Calculated properties

Q: What does DD-PBE0 give for N on O's site in amorphous In-Zn oxide (In:Zn = 1:5) (at an O site originally bonded to Zn at 1.90 Å, Zn at 1.91 Å, Zn at 1.92 Å, In at 2.30 Å) (remark: a learned potential made the glass; not checked against measurements, and a related check on crystals missed; a single hole may be bound too weakly; one site in one model; may include the glass's own relaxation)?
A: The defect correlation energy U_eff is -0.04 eV.

Q: What does r2SCAN+rVV10 on rescaled rev-vdW-DF2 geometries give for W-doped Rh(111) (one substitutional W in the topmost layer) (remark: the same calculation in rev-vdW-DF2 missed its lab check on pure metals; the slab may have a lower magnetic state)?
A: The substitution energy of W for Rh relative to bulk W and bulk Rh is -0.60 eV and the segregation energy relative to the equivalent site 4.3 Å below the surface (negative if this site is favored) is 0.48 eV.